Simulation summary

| Formula | Symmetry | Theory | Remark | Result | observed |
|---|---|---|---|---|---|
| Lu2LaYB16 | Pm | MACE-MPA-0 (machine-learned potential) | - | arithmetic mean of the Voigt and Reuss shear moduli 123.0 GPa; Hill-averaged Young's modulus 302.9 GPa; highest Gamma-point phonon wavenumber of the calculated cell 1186 cm⁻¹; ΔE$_{mix}$ vs. Pmc21 LuLaB$_{8}$ and Pmc21 LuYB$_{8}$ 2.592 meV per atom | - |
| EuSrSi$_{2}$Ge$_{2}$ | Imm2, #44 | PET-OMat-S (machine-learned potential) | - | arithmetic mean of the Voigt and Reuss shear moduli 21.48 GPa; Hill-averaged Young's modulus 56.51 GPa; highest Gamma-point phonon wavenumber of the calculated cell 365.0 cm⁻¹; ΔE$_{mix}$ vs. I-4m2 SrEuGe$_{4}$ and I-4m2 SrEuSi$_{4}$ 24.19 meV per atom; VRH Poisson's ratio 0.315; polycrystalline longitudinal elastic wave velocity v$_{l}$ 3.911 km s⁻¹ | - |
| 3C-AlN | - | MACE-MPA-0 (machine-learned potential) | - | arithmetic mean of the Voigt and Reuss shear moduli 116.0 GPa; Hill-averaged Young's modulus 293.1 GPa; single-crystal elastic constant C11 298.6 GPa; single-crystal elastic constant C12 160.4 GPa; single-crystal elastic constant C44 164.2 GPa; VRH Poisson's ratio 0.263 | AlN (P63mc): shear modulus = 131 GPa, Young's modulus = 310 GPa (ceramic, 99.8% pure); AlN (hexagonal, P63mc): Poisson's ratio = 0.25 (ceramic) |
| Ag$_{3}$Ca$_{3}$As$_{2}$P | P-62m, #189 | PBEsol | doubtful | arithmetic mean of the Voigt and Reuss shear moduli 43.82 GPa; Hill-averaged Young's modulus 109.3 GPa; single-crystal elastic constant C11 128.3 GPa; single-crystal elastic constant C12 43.55 GPa; single-crystal elastic constant C13 44.60 GPa; single-crystal elastic constant C33 128.0 GPa | - |
| HgPt$_{2}$Fe | P4/mmm, #123 | SevenNet-0 (machine-learned potential) | - | arithmetic mean of the Voigt and Reuss shear moduli 13.40 GPa; Hill-averaged Young's modulus 38.88 GPa; single-crystal elastic constant C11 204.7 GPa; single-crystal elastic constant C12 139.3 GPa; single-crystal elastic constant C13 116.9 GPa; single-crystal elastic constant C33 121.3 GPa | - |
| Nb$_{2}$AsP | Imm2, #44 | SevenNet-l3i5 (machine-learned potential) | - | arithmetic mean of the Voigt and Reuss shear moduli 90.06 GPa; Hill-averaged Young's modulus 230.6 GPa | - |
| PtAsBr | P3m1, #156 | PBE+D3(BJ) | - | arithmetic mean of the Voigt and Reuss shear moduli 18.18 GPa; Hill-averaged Young's modulus 46.98 GPa; single-crystal elastic constant C11 104.2 GPa; single-crystal elastic constant C12 39.43 GPa; single-crystal elastic constant C13 27.28 GPa; single-crystal elastic constant C33 28.23 GPa | - |
| Ta$_{2}$AsP | Amm2, #38 | PET-OMAD-S (machine-learned potential) | - | arithmetic mean of the Voigt and Reuss shear moduli 106.2 GPa; Hill-averaged Young's modulus 266.8 GPa; highest Gamma-point phonon wavenumber of the calculated cell 375.1 cm⁻¹; ΔE$_{mix}$ vs. P63/mmc TaAs and P63/mmc TaP 1.851 meV per atom | - |
| ZrHf$_{3}$P$_{4}$I$_{4}$ | P3m1, #156 | MACE-MPA-0+D3(BJ) (machine-learned potential) | - | arithmetic mean of the Voigt and Reuss shear moduli 13.73 GPa; Hill-averaged Young's modulus 35.61 GPa; single-crystal elastic constant C11 113.5 GPa; single-crystal elastic constant C12 36.17 GPa; single-crystal elastic constant C13 7.82 GPa; single-crystal elastic constant C33 21.81 GPa | - |
| SnGe$_{2}$Si$_{11}$C$_{2}$ | Cm, #8 | MACE-MPA-0 (machine-learned potential) | - | arithmetic mean of the Voigt and Reuss shear moduli 33.75 GPa; Hill-averaged Young's modulus 86.93 GPa; highest Gamma-point phonon wavenumber of the calculated cell 554.9 cm⁻¹; ΔE$_{mix}$ vs. Cm Ge$_{3}$Si$_{11}$C$_{2}$ and Cm Sn$_{3}$Si$_{11}$C$_{2}$ 14.08 meV per atom | - |
| Ta5NbHgSn | Pmm2 | SevenNet-l3i5 (machine-learned potential) | - | arithmetic mean of the Voigt and Reuss shear moduli 36.96 GPa; Hill-averaged Young's modulus 103.8 GPa; highest Gamma-point phonon wavenumber of the calculated cell 190.2 cm⁻¹; ΔE$_{mix}$ vs. Pm-3 Nb$_{6}$HgSn and Pm-3 Ta$_{6}$HgSn -3.077 meV per atom; VRH Poisson's ratio 0.405; polycrystalline longitudinal elastic wave velocity v$_{l}$ 3.997 km s⁻¹ | - |
| Ta$_{3}$ZrC$_{4}$ | P2$_{1}$/m, #11 | MACE-MPA-0 (machine-learned potential) | - | arithmetic mean of the Voigt and Reuss shear moduli 217.1 GPa; Hill-averaged Young's modulus 540.9 GPa | - |